DFT (r2SCAN) predicts that Mg at the In position adjacent to Be at the In position in zinc-blende InP (F-43m) (ground-state configuration in each charge state) has a lowest principal value of the elastic dipole (positive if it expands the crystal) (charge 0) of -8.9 eV, a middle principal value of the elastic dipole (positive if it expands the crystal) (charge 0) of -4.4 eV and a highest principal value of the elastic dipole (positive if it expands the crystal) (charge 0) of -1.6 eV. LAK ΔSCF on r2SCAN geometries predicts that the O atom (of those within 4 Å) whose 1s level changes most at interstitial H (charge -1) in amorphous indium-zinc oxide (5:1 In:Zn) (remark: not checked against measurements; a learned potential made the glass; some sites aren't minima in HSE06; some sites include a lasting rearrangement of the glass; most sites probably have a lower form) has a scatter (1σ) of the core-level O 1s binding-energy shift (over 30 sites) of 0.32 eV. r2SCAN+rVV10 gives a surface Si atom (bonded to H and 3 N; 0.2 Å below the adsorbate-free surface's top heavy atom) beside reacted SiH2(NHtBu)2 (split into C8H19N2Si (on N and Si), H (on Si) and 2 × H (on N)) on pristine β-Si3N4(0001) (surface coverage 0.67 nm⁻²) (remark: the surface is metastable, as it has a lower form; other products may be lower) a bond length Si-H of 1.46 Å, a shortest bond length Si-N of 1.69 Å and a longest bond length Si-N of 1.77 Å. r2SCAN ΔSCF gives Ti at the Si position adjacent to F at the C position in 4H-SiC (4H polytype, charge +1, on the C site with 4 Si at 1.88 to 1.90 Å and the Si site with 4 C at 1.88 to 1.89 Å, atom: F with 2 Si at 1.85 Å and 1 Ti at 2.14 Å, part of the defect) (remark: such values missed their lab check, which had only other elements) a core-level F 1s binding-energy shift (relative to F on C's site at charge +1) of 0.45 eV, an initial-state part of the F 1s shift (relative to F on C's site at charge +1) of 0.53 eV and a final-state (screening) part of the F 1s shift (relative to F on C's site at charge +1) of -0.08 eV. RPBE on r2SCAN+rVV10 geometries gives a shorted capacitor of wurtzite AlN (0001) between Ru(0001) electrodes (8 cation planes thick, hcp Ru strained to fit the film, abrupt single-domain model, with 1/3 N added for each outermost cation at its top interface, polarized toward the top interface) (remark: not checked against measurements) an out-of-plane electric field in the film (negative if it opposes the polarization) of -0.5 MV/cm. r2SCAN+rVV10 with HSE06 band edges predicts that interstitial Ni in zinc-blende InSb (F-43m) (with the pure elements as reservoirs) (remark: an unsure finite-size correction; a lower state may be missing; not checked against measurements) has a formation energy with Fermi level in mid gap of 1.50 eV and a most stable charge with Fermi level in mid gap of 1 e. PBEsol ΔSCF on HSE06 geometries predicts that a Ge atom (bonded to 1 Si at 2.40 Å and 2 Ge at 2.44 to 2.58 Å; 2.1 Å from the defect's centre; 6.3 Å into the Si0.5Ge0.5 from the interface) at a Si vacancy (charge 0; 4.9 Å into the Si0.5Ge0.5 from the interface) in a stack of fully strained Si0.5Ge0.5 epilayer on (001)-oriented silicon (remark: atoms' shifts narrowly missed their lab check; one small model of the interface) has a core-level Ge 2p binding-energy shift (relative to the same atom without the defect) of -0.19 eV, an initial-state part of the Ge 2p shift (relative to the same atom without the defect) of 0.05 eV and a final-state (screening) part of the Ge 2p shift (relative to the same atom without the defect) of -0.24 eV. hybrid DFT (HSE06) gives V_O in a-In-Ga-Zn-O (In:Ga:Zn = 10:1:1) (site-averaged (4 sites, 3 In per O site), EF = CBM, vs ½O2) (remark: a learned potential made the glass; not checked against measurements) a formation energy (charge +2) of 2.06 eV. rev-vdW-DF2 gives adsorbed Al(CH3)2Cl on the Al-terminated γ-phase TiAl(110) slab with a preadsorbed Ti coverage of 19.0 nm⁻² (simulation cell of 1.37 nm² in the surface plane) (remark: the surface itself rearranges; the layer rearranges into a lower form than its reference; an adsorbed state may be short-lived; it may split as it lands) a work function change on adsorption of 0.06 eV and a highest harmonic wavenumber of the adsorbate of 3017 cm-1. HSE06+D3(BJ) gives a near-interfacial H_i defect in the a-HfO2/single-layer WSe2 heterostructure (depth 0.4 Å in 1L-WSe2 (from interface 2), 1 O neighbours at q = +1, 2 Hf neighbours at q = -1) (remark: one site in one model; a metastable level; its depth differs with its charge; this method missed its lab check; includes rebonding) a vertical level above valence band of monolayer WSe2 (charge 0 to -1) of 1.51 eV, a relaxation energy after the vertical transition (charge 0 to -1) of 1.42 eV and a mass-weighted displacement ΔQ between the charge states (0/-1) of 13.6 amu^½ Å. HSE06-D3(BJ)//r2SCAN+rVV10 gives the reaction PH2* → PH* + H* (decomposition of an adsorbed fragment; the group's H moves to a surface Al atom that is two bonds from its site, and its P atom bonds to a surface As atom that is three or more bonds from its site) at two bonded surface atoms (Al-PH2 and As-H) on otherwise clean AlAs(110) (1.36 nm² cell) (remark: its k-points omit Γ, so the gap may be too wide) a computed gap of the thin slab with its surface states (before the step) of 2.27 eV, a highest occupied level of the slab (before the step, relative to vacuum) of -6.09 eV, a lowest unoccupied level of the slab (before the step, relative to vacuum) of -3.82 eV and a computed gap of the thin slab with its surface states (with the products adsorbed) of 2.16 eV. rev-vdW-DF2 on r2SCAN+rVV10 geometries gives the reaction Sr-O + NH3 → Sr-NH2 + H-O of one molecule with one Sr-O bond in SrTiO3 in the amorphous state (single 2.41 Å bond chosen for low ETS, 7 O around the attacked Sr, 2 Ti and 1 Sr around the leaving O, whose other bonds make 106° and 159° with this one) (remark: barely checked against measurements; a learned potential made the glass; other bonds change too; probably about 0.2 eV too low, to judge by coupled cluster on molecules; the search is unsure in glasses with a metal; includes the molecule's move from another atom, where it may react more easily; the attacked bond doesn't fully break) an activation barrier (from the molecule's lowest state beside the bond) of 0.76 eV. harmonic transition-state theory on RPBE//rev-vdW-DF2 predicts that the reaction Ru(CH2CHCHCH2)(PhEt)* + O* → Ru(CH2CHCHCH)(PhEt)* + OH* on Ru(10-15) (PhEt: ethylbenzene) (remark: an adsorbate's ring lies on the surface, and has nearly left its metal; a lower path, on which other bonds change too, may exist; a much lower path may exist; further bonds break past the saddle) has a log10 of the backward rate constant in s⁻¹ (300 °C, per site at unit coverages) of -15.3. ωB97X-D3(BJ) gives the reactant complex (RC) for the ligand-exchange reaction Pt(CH2CHCH2)2 + Si2H6 → PtH(CH2CHCH2) + CH2CHCH2SiH2SiH3 in the gas phase (singlet spin state) an entropy at 298 K and 1 bar relative to the separated reactants of -147.7 J/(mol K), a Pt-Si distance (additional bond between the two reactants) of 2.33 Å and a total Hirshfeld charge on the first reactant's atoms of 0.16 e. HSE06 on r2SCAN geometries predicts that a Ga atom (bonded to 5 O; 3.59 Å from the defect) at an O vacancy holding one H (charge -1; as H on metal; the missing O was bonded to 2 Ga and 1 Zn; nearest metals Ga at 1.6 Å, Zn at 1.8 Å, Ga at 3.1 Å, Zn at 3.4 Å and Ga at 3.5 Å) in amorphous Ga-Zn oxide (Ga:Zn = 2:1) (remark: such values missed their lab check; a learned potential made the glass; metals trap two of the electrons) has a quadrupole coupling C_Q of ⁷¹Ga of 13.0 MHz. PBE0-D3(BJ)//ωB97X-D3(BJ) predicts that the gas-phase dissociative ionization e⁻ + Co(CO)2(NO)(py) → Co(CO)(NO)(py)⁺ + CO + 2 e⁻ (py: pyridine) (remark: not checked against measurements) has a thermochemical threshold energy at 0 K of 7.59 eV. hybrid DFT (HSE06) predicts that Mg at the Ga position adjacent to Mg at the Ga position in α-GaN (charge -1, spin 1/2, about Cs symmetry, nucleus: Mg with 4 N at 2.00 to 2.14 Å, part of the defect, 2.14 Å from the atom with the most spin) (remark: the isotropic part lacks core polarization) has a principal ²⁵Mg hyperfine value (smallest in size) of 1.71 MHz, a principal ²⁵Mg hyperfine value (middle in size) of 6.52 MHz and a principal ²⁵Mg hyperfine value (largest in size) of 6.54 MHz. rev-vdW-DF2 predicts that atomic Ni adsorbed on Al-terminated NiAl(100) has a shortest bond from adsorbate Ni to surface Al of 2.36 Å. HSE06+D3(BJ) gives a near-interfacial H_i defect in the a-Al2O3/single-layer WSe2 heterostructure (depth of 4.8 Å in amorphous Al2O3 from interface 1, 1 O neighbor(s) in charge state +1, 2 Al neighbor(s) in charge state -1) (remark: one site in one model; its depth differs with its charge) a net spin moment (charge state -1) of 0.00 μB, a length of the H atom's shortest bond, to Al (charge state -1) of 1.677 Å and an intrinsic atomic orbital (IAO) charge of the H atom (charge state -1) of -0.28 e. DFT (r2SCAN) gives In diffusion along the coincidence interface of Ru(0001) with Ti-terminated TiN(111) (16:13 coincidence cell, rotation angle 13.9°, TiN strained by 0.3% and 0.3%) (remark: this method missed its lab check; an idealized interface) an energy of the substitutional In above the most stable state of In there of 0.00 eV and an energy of the pair of substitutional In and a vacancy on Ru sites above the most stable state of In there of 1.34 eV. RPBE//rev-vdW-DF2 gives the reaction CH3CHCH* → CH2CHCH* + H* on Si-terminated Mo5Si3(110) (remark: not checked against measurements) a reaction energy (each species adsorbed separately) of 0.10 eV. HSE06 (partly with r2SCAN force constants) + T-matrix and Boltzmann transport gives W at the Ga position in corundum-type Ga2O3 (charge state +3, free-carrier scattering neglected, defect concentration 1 × 10²⁰ cm⁻³) (remark: the same calculation in r2SCAN missed its lab check on dopants that give free carriers) a mean phonon-defect scattering rate from the mass change alone (1.5 THz) of 0.98 ns⁻¹, a mean phonon-defect scattering rate from the mass change alone (2 THz) of 4.9 ns⁻¹, a mean phonon-defect scattering rate from the mass change alone (3 THz) of 110 ns⁻¹, a mean phonon-defect scattering rate from the mass change alone (4 THz) of 60 ns⁻¹, a mean phonon-defect scattering rate from the mass change alone (6 THz) of 43 ns⁻¹ and a mean phonon-defect scattering rate from the mass change alone (8 THz) of 39 ns⁻¹. optB88-vdW//rev-vdW-DF2 gives CHCHCCC adsorbed on Co/Si-terminated CoSi2(110) (remark: the same calculation in rev-vdW-DF2 missed its lab check) a formation energy (against CH4(g) and H2(g)) of 6.26 eV. PBEsol ΔSCF on r2SCAN+rVV10 geometries gives a Cl atom (bonded to Ti; Cl-Ti 2.20 Å) of intact adsorbed TiCl4 on amorphous HfO2 with 6.7 F atoms/nm² (surface coverage 0.84 nm⁻²) (remark: its lab check passed, but had no case like this; one small patch, and a learned potential made the glass; the surface is metastable, as it has a lower form; a bond of the surface opens) a core-level Cl 2p3/2 binding energy (from the vacuum level of the adsorbate-free surface, calibrated to one measured line) of 203.75 eV. r2SCAN+rVV10 predicts that tetragonal P42/nmc ZrO2 with C occupying 1.56% of anion sites and compensating V_O on 1.56% of O sites (Zr32CO62 supercell, zero stress) (remark: not checked against measurements) has a shortest edge of the pseudocubic cell of 5.092 Å, a middle edge of the pseudocubic cell of 5.092 Å and a longest edge of the pseudocubic cell of 5.178 Å. ωB97X-D3(BJ) gives the transition state of the gas-phase reaction Mo(cyclo[CH2CHCHCHCHCHCH])(CO)2 + Si(CH3)(OSiH3)3 → Mo(cyclo[CH2CHCHCHCHCHCH])(Si(OSiH3)3)(CH3)(CO)2 (singlet path; second reactant: a molecular model of a methyl; surface modeled: a low-k organosilicate) a magnitude of the imaginary frequency of 100 cm-1 and a total Hirshfeld charge on the first reactant's atoms of 0.21 e. transition-state theory on r2SCAN+rVV10 gives one Ar atom in Si52N56H16 model of Si-rich a-SiN:H with 13% hydrogen content (remark: not checked against measurements; the glass is a bond-switching model; uncertain by an order of magnitude or more; a real film may be far more permeable) a log10 of the permeability in mol/(m s Pa) (dilute gas, 25 °C, median over 5 cells) of -106.1, a log10 of the permeability in mol/(m s Pa) (dilute gas, 200 °C, median over 5 cells) of -72.2 and a log10 of the permeability in mol/(m s Pa) (dilute gas, 400 °C, median over 5 cells) of -55.0. DLPNO-CCSD(T)/CBS//B3LYP-D4 plus ωB97M-V/SMD solvation with no outer waters and a literature proton hydration energy predicts that the reaction [Pt(C5H7O2)(H2O)2]⁺(aq) ⇌ [Pt(C5H7O2)(OH)(H2O)](aq) + H⁺(aq) (ligand, in any protonation state: acetylacetonate) (remark: the same calculation in ωB97M-V/SMD missed its lab check; the method's mean absolute error on like measurements is 4.4 log units; a structure keeps a stray imaginary mode) has a pKa at 25 °C of 3.9. optB88-vdW on rev-vdW-DF2 geometries predicts that an ordered monolayer of the thiol C12H26S (R-SH → RS* + ½ H2, R = dodecyl) on pristine (100) face of TiC (5.36 molecules/nm², 1 per cell) (remark: not checked against measurements) has a reaction energy per molecule (from the uncoated surface and the gas, negative if favourable) of -1.96 eV. DFT (r2SCAN) gives an O atom (bonded to 1 In and 3 Zn at 1.92 to 2.19 Å) in amorphous indium-zinc oxide (1:3 In:Zn) (pristine, quenched model 6) (remark: such values missed their lab check; a learned potential made the glass) a quadrupole coupling C_Q of ¹⁷O of 2.06 MHz and a field-gradient asymmetry η of 0.46. r2SCAN on r2SCAN+rVV10 geometries predicts that intact adsorbed GaMe3 on clean (100) facet of the cubic polymorph of TaN (distorted structure) (surface coverage 0.65 nm⁻²) (remark: the thin slab distorts; the surface is metastable, as it has a lower form) has a work function with the adsorbate of 3.11 eV. ωB97M-V//ωB97X-D3(BJ) predicts that gaseous Ta(CH2SiMe3)Cl4 (name: tetrachloro(trimethylsilylmethyl)tantalum) (remark: the ion is at best metastable) has a change in the cation's energy on relaxing from the neutral's geometry of -1.11 eV.